Simulation summary

2H-silicon carbide, (10-10) slab, slab thickness 10.7 Å, H-passivated by DFT-LDA (remark: doubtful: it includes the strain energy of another functional's geometry) -> surface formation energy with respect to the bulk and H2 molecules -0.100 J m⁻²
zinc blende SnGe, (110) slab, slab thickness 4.3 Å, H-passivated by r²SCAN (remark: doubtful: it includes the strain energy of another functional's geometry) -> surface formation energy with respect to the bulk and H2 molecules 0.424 J m⁻²
diamond cubic Si (Fd-3m), (001) surface, 21.7 Å film, hydrogen-capped by MACE-MPA-0 (machine-learned potential) -> surface formation energy with respect to the bulk and H2 molecules 0.525 J m⁻²
diamond-cubic germanium (Fd-3m), (111) slab, slab thickness 13.1 Å, H-passivated by r²SCAN (remark: doubtful: it includes the strain energy of another functional's geometry) -> surface formation energy with respect to the bulk and H2 molecules 0.308 J m⁻²
zinc blende SiGe (F-43m), (110) slab, slab thickness 7.9 Å, H-passivated by MACE-MPA-0 (machine-learned potential) -> surface formation energy with respect to the bulk and H2 molecules 0.157 J m⁻²